Calculations on SiH2CH3 on the Si-terminated (111) facet of TiSi2 (C54 structure) after preadsorption of 10.3 CH3 per nm² (periodic surface cell of 1.36 square nanometres) with rev-vdW-DF2 (remark: the surface itself rearranges; the layer rearranges into a higher form than its reference, and a lower one may exist; the layer has a lower arrangement that the search missed; may include a further rebuilding of the surface) yield a shortest bond from adsorbate Si to surface Si of 2.46 Å, a C–H bond length in the adsorbate of 1.10 Å, a C–Si bond length in the adsorbate of 1.90 Å and a Si–H bond length in the adsorbate of 1.50 Å.